Calculations on HfZrTiTe6 (space group P312) with HSE06+D3(BJ) yield a lowest optical phonon frequency at Γ (imaginary shown as negative) of 71.68 cm⁻¹.

With r2SCAN+D3(BJ), we obtain for LiZn2ScO4 (space group I-42m) (on the lattice of LiZn2AlO4) (remark: without LO-TO splitting) a top zone-centre optical mode of 654 cm⁻¹.

Calculations on ordered Lu2Te0.5S2.5 (space group Pm) with vdW-DF2 (remark: doubtful) yield a hole effective mass (harmonic mean over directions) of 0.658 m_0.

Calculations on Pd3Pt3Ge2Si (space group P-6) with PET-OMAD-S (machine-learned potential) yield a formation enthalpy of -0.60 eV atom⁻¹.

With GW (G0W0@PBE), we obtain for CaSr2O3 (space group P-3m1) a theoretical direct gap Eg,dir of 5.268 eV.

Calculations on CaF2 (space group Pnma) with DD-RSH-CAM yield a theoretical bandgap of 13.73 eV. Measurements on CaF2 (Fm-3m) find a band gap of 12.0 eV (298 K).

Calculations on ordered CdS0.25Te0.75 (space group Amm2) with PET-OMat-S (machine-learned potential) yield a lowest optical phonon frequency at Γ (imaginary shown as negative) of 24.07 cm⁻¹.

Calculations on perovskite SnCdO3 with LDA (remark: doubtful: it includes the strain energy of another functional's geometry) yield a formation enthalpy of -1.72 eV atom⁻¹.

Calculations on W3VCN3 (space group Amm2) with HSE06 yield a theoretical bandgap of 0.00 eV.

With r2SCAN-L, we obtain for Mn3FeB2 (space group Fmm2) (remark: doubtful: it includes the strain energy of another functional's geometry) a formation enthalpy of -0.26 eV atom⁻¹.

With optB88-vdW, we obtain for V3P (space group Pm-3n) a D(E) averaged from about 0.2 eV below to about 0.2 eV above EF of 0.713 states/eV per atom.

With LDA, we obtain for Li3SbSe4 (space group I-42m) a mean atomic volume of 23.8 Å³ per atom.